Calculated properties

Within DFT (r2SCAN), strontium dioxide (100) (space group Immm) (6.3 Å slab) is found to have an ionization energy of 3.14 eV.
Within PBEsol+DMFT, the V_Mn⁰ defect in MnMg2Se3 (space group Cm) (30-atom supercell) (remark: not the ground state) is found to have a largest lasting moment of a d shell in the paramagnet of 4.763 μB and a largest instantaneous moment of a d shell of 4.790 μB.
Within r2SCAN+SOC, ZnCd4SeTe4 (100) (space group I-4m2) (4.5 Å slab) (remark: doubtful: it includes the strain energy of another functional's geometry) is found to have a surface energy of 0.24 J/m2.
W substituting for Ti (8-fold site) in Ti5Ge3 (space group P63/mcm) (1 in 20) was studied in OFR2, where its density of states within about 0.4 eV of the Fermi level equals 0.727 states/eV per atom.
The V_Rh⁰ defect in Co4RhTi (space group F-43m) (24-atom supercell) was studied in DFT (r2SCAN) (remark: doubtful), where its density of states within about 0.4 eV of the Fermi level equals 0.932 states/eV per atom, its spin polarisation near the Fermi level equals -61.21 %, its net spin moment of the cell equals 25.16 μB and its largest spin moment on one atom equals 1.800 μB.
Cd substituting for Zn (6-fold site) in YNiZn4 (space group P-6m2) (1 in 24) was studied in PET-OMAD-S (machine-learned potential), where its substitution energy equals 0.51 eV.
Within rVV10, PtHfSe3Te (space group Cm) is found to have a density of states within about 0.4 eV of the Fermi level of 0.253 states/eV per atom.
Within rMGGAC, the Rh_i⁰ defect in RhCs3F6 (space group R-3) (30-atom supercell) (remark: doubtful) is found to have a calculated widest gap near the Fermi level of 0.387 eV.